Computed values

## aqueous-phase scission of the scandium–oxygen bond in ScF2(H2O)-OSc(OH)2(H2O) (a molecular model for Sc2O3) by the OH⁻ ion, microsolvated by 3 additional H2O, c(etchant) = 1 mol/L, bond hydrolysis
ωB97M-V/SMD//B3LYP-D4 results
remark: this method missed its lab check; the metal has fewer neighbors than in many solids, so may react far more easily than its film; the metal may hold too few waters; ωB97M-V's barriers on metals are below measured ones; forms with a further bridge, which can be much lower, were left out
contribution of the gas-phase electronic energy to Δ‡G at T = 25 °C: 29.6 kJ mol⁻¹
continuum solvation contribution to the Gibbs energy of activation at 25 °C: 16.9 kJ mol⁻¹
zero-point energy contribution to the Gibbs free energy of activation at 25 °C: 3.9 kJ mol⁻¹
thermal enthalpy correction to ΔG‡ (excluding ZPE) at 25 °C: -4.9 kJ mol⁻¹
activation entropy term −TΔS‡ at 25 °C: 9.6 kJ mol⁻¹

## Al1 N2 Ti1 in I4_1/amd, tetragonal, Si atom occupying an Al lattice site (Si_Al), alloy with an ordered atomic arrangement
PBEsol on r2SCAN geometries results
remark: not checked against measurements
Si impurity formation energy, referenced to bulk Si and bulk Al: 1.97 eV